DFT results

1. trigonal NbSi$_{2}$C$_{3}$ (space group P3m1, no. 156): RPBE DOS near E$_{F}$ (about ±0.2 eV) 0.491 states/eV per atom
2. MgCuAl$_{2}$, film, in (001) orientation,, about 14 Å thick, with titanium in place of the outermost aluminum: GGA-PBE DOS near E$_{F}$ (about ±0.2 eV) 0.532 states/eV per atom, spin polarization P close to the Fermi level 39.65 %, highest spin moment of any atom 0.856 μB
3. hexagonal CrSn$_{2}$ (0001) surface (space group P6$_{2}$22, no. 180), 7.4 Å slab: GGA-PBEsol DOS near E$_{F}$ (about ±0.2 eV) 0.742 states/eV per atom, spin polarization P close to the Fermi level 0.62 %, highest spin moment of any atom 3.077 μB
4. monoclinic HfWNi$_{4}$ (100) surface (space group C2/m, no. 12), 15.6 Å slab: GGA-PBE DOS near E$_{F}$ (about ±0.2 eV) 0.625 states/eV per atom
5. monoclinic MoReSe$_{4}$ (space group Cm, no. 8): PBE+D3(BJ) DOS near E$_{F}$ (about ±0.2 eV) 0.412 states/eV per atom
6. beta-Co (001) surface, 6.9 Å slab: GGA-PBE DOS near E$_{F}$ (about ±0.2 eV) 1.189 states/eV per atom, spin polarization P close to the Fermi level -75.17 %, highest spin moment of any atom 1.802 μB
7. CoPdSi2 (space group P21): GGA-PBE DOS near E$_{F}$ (about ±0.2 eV) 0.448 states/eV per atom
8. ordered Hf$_{0.5}$Zr$_{0.5}$Si, film, in (100) orientation,, thickness ≈ 11 Å, indices referred to the ordered cell: GGA-PBEsol DOS near E$_{F}$ (about ±0.2 eV) 0.538 states/eV per atom